gaseous TiF4(NHMe2), name: (dimethylamine)tetrafluorotitanium | ωB97M-V without VV10//ωB97X-D3(BJ) (remark: not checked against measurements) | mean static electronic polarizability volume α′ 10.4 Å^3
reduced-density amorphous InGaZnO4 (ρ = 4.75 g cm⁻³), O atom (neighbours Ga at 1.85 Å (which has 3 O), Ga at 1.88 Å (4 O), In at 2.16 Å (5 O); 3.07 Å from the defect) at an O vacancy (charge +1; the missing O was bonded to 1 In and 2 Ga; nearest metals Ga at 1.9 Å, In at 2.2 Å, Ga at 2.6 Å, Zn at 3.2 Å and Zn at 3.3 Å) | DFT (r2SCAN) (remark: not checked against measurements; a learned potential made the glass; this form is never the stable one in HSE06) | isotropic component of the ¹⁷O hyperfine tensor -63.2 MHz | principal value of A(¹⁷O) with the smallest magnitude -54.6 MHz | principal value of A(¹⁷O) with the second-largest magnitude -54.8 MHz | largest-magnitude ¹⁷O A-tensor principal component -80.1 MHz
amorphous SiO2 with 4.1×10¹⁴ OH/cm², reaction O-H* + Ru(EtCp)(NC4H4) → O-Ru(EtCp)* + pyrrole (Ru(EtCp)(NC4H4) = (ethylcyclopentadienyl)(pyrrolyl)ruthenium), lateral cell area: 1.45 nm² | r2SCAN+rVV10 (remark: this method missed its lab check on barriers; a lower path may exist; one patch of a glass that a learned potential made; the slab has a lower form) | transition-state energy relative to the adsorbed state 1.04 eV | ΔE‡ relative to the separated reactants -0.46 eV
single Cu adatom on uncoated RuAl(110), unreacted with the surface | DFT-PBEsol (remark: the same calculation in r2SCAN+rVV10 missed its lab check) | adatom adsorption energy vs. free atom, sign chosen so that positive means bound 3.50 eV
(2×1)-reconstructed Ge(001) with all other surface sites left bare, band of the Ge-H stretch of GeH bonded to three Ge (one mode per cell) at the reacting site before the step I* + H* → HI(g) (at facing atoms of two dimer rows (Ge-I and Ge-H)), lateral cell size 2.6 nm² | r2SCAN+rVV10 | harmonic vibrational frequency 2084 cm-1 | ν_anh (Morse estimate) 2003 cm-1 | harmonic wavenumber with deuterium substituted for hydrogen 1484 cm-1
sphalerite-type AlN with Ca and Hf occupying 8.33% and 8.33% of the cation sublattice, respectively, zero external stress, random alloy modelled by one Al40Ca4Hf4N48 SQS | DFT-PBEsol (remark: not checked against measurements) | unit-cell parameter a 4.487 angstrom
CH_ad → Cad + H_ad on the (111) surface of Ni | optB88-vdW//rev-vdW-DF2 (remark: the same calculation in rev-vdW-DF2 missed its lab check) | activation energy from the adsorbed reactant 1.36 eV
acetylacetone (enol) adsorbed on bare rutile TiO2(110), molecular adsorbate, areal density 0.87 nm⁻² | ωB97M-V//r2SCAN+rVV10 (remark: depends on the slab's thickness; at best metastable, as a reacted form is lower in r2SCAN+rVV10) | adsorption energy, defined as E(adsorbate/surface) − E(surface) − E(free adsorbate) -1.80 eV
clean tungsten (110) surface, Mo(CO)6 adsorbed on a full inhibitor layer of pyrrole (bound by pyrrole → C4H4N* + ½ H2; 4.7 per nm²), lateral cell area: 1.48 nm² | r2SCAN+rVV10 (remark: not checked against measurements) | molecular E_ads, negative for exothermic adsorption -0.68 eV
bare Mo(110) substrate, ordered monolayer of the thiol C11H24S (R-SH → RS* + ½ H2, R = undecyl), coverage 4.77 molecules nm⁻², 1 per surface cell | rev-vdW-DF2 (remark: not checked against measurements) | grafting energy per molecule from the vapour onto the ungrafted surface (favourable when negative) -3.28 eV | grafting energy per unit area from the vapour onto the ungrafted surface (negative = favourable) -15.6 eV/nm² | surface work function prior to functionalisation 4.83 eV
interstitial O near the interface of SiO2 on Si3N4, 2.9 Å into the amorphous Si3N4 from interface 1, bonded to 2 Si at charge +1, bonded to 2 Si at charge -2 | HISS (remark: one site in one model; includes a wider rearrangement of the stack; not converged with the cell's size; the same calculation in HSE06 missed its lab check) | U_eff = E(q+1) + E(q−1) − 2E(q) at q = 0 2.90 eV | U_eff = E(q+1) + E(q−1) − 2E(q) at q = -1 -0.41 eV
zinc-blende AlAs (F-43m), interstitial C | G0W0@r2SCAN + r2SCAN relaxation energies (remark: a lower state may be missing; a charge may not be stable; not converged with the cell's size; not checked against measurements) | ε(1-/2-) − Ev 1.92 eV